Computed values

PBE+D3(BJ) predicts that ordered InSb₀.₂₅As₀.₇₅ (P4̄3m) has a heat of formation of -0.13 eV atom⁻¹.

GGA-PBEsol predicts that RuNiSi4 (P4/mmm) has a heat of formation of -0.43 eV atom⁻¹.

optB88-vdW predicts that LaCo2B2 (I4/mmm) has a heat of formation of -0.52 eV atom⁻¹.

LDA gives TiVC₂ (P4/mmm) a heat of formation of -0.75 eV atom⁻¹.

PET-OMat-S (machine-learned potential) predicts that PbAg₂S₂ (P3̄m1) has a heat of formation of -0.23 eV atom⁻¹.

MACE-MPA-0 (machine-learned potential) gives AlZrCSi (P4/mmm) a heat of formation of 0.17 eV atom⁻¹.

SevenNet-l3i5 (machine-learned potential) predicts that NaAsCO (R3m) has a heat of formation of -0.35 eV atom⁻¹.

GGA-PBEsol predicts that ordered Hf₀.₅Zr₀.₅NbN₂ (I4̄m2) has a heat of formation of -1.53 eV atom⁻¹.

GGA-PBEsol predicts that HfZr₂CN₂ (P3m1) has a heat of formation of -1.63 eV atom⁻¹.

GGA-PBEsol gives YRu2Si2 (I4/mmm) a heat of formation of -0.93 eV atom⁻¹.

GGA-PBEsol predicts that NbIrCo₂ (P4/mmm) has a heat of formation of -0.36 eV atom⁻¹.

MACE-MPA-0+D3(BJ) (machine-learned potential) gives B₃N₂P (I4̄m2) (remark: doubtful: it relaxed to a cell whose proportions differ from the given one's by over 8%) a heat of formation of -0.65 eV atom⁻¹.